rock-salt titanium mononitride (#225), -2% [001] uniaxial strain; PBE (remark: doubtful: it includes the strain energy of another functional's geometry); E_strain 14.64 meV/atom
rhombohedral B1 In1 N1 Sb1 (#160), -0.75% [11-20] uniaxial strain; SevenNet-l3i5 (machine-learned potential); E_strain 0.148 meV/atom; applied uniaxial stress (σ > 0 for tension) -0.357 GPa